DFT results

1. [Rh(C$_2$H$_4$NO$_2$)(H$_2$O)$_4$]2+ in water, octahedral, singlet, ligand bound by 1 amine N and 1 carboxyl O; ligand, in any protonation state: glycinate: ωB97M-V/SMD//B3LYP-D4 with no outer waters q$_{IAO}$(Rh) 1.35 e, IAO partial charge summed over the glycinate ligand -0.23 e, ⟨q$_{IAO}$⟩ of the H₂O ligands 0.22 e, charge of the most positive hydrogen atom in the intrinsic atomic orbital basis 0.453 e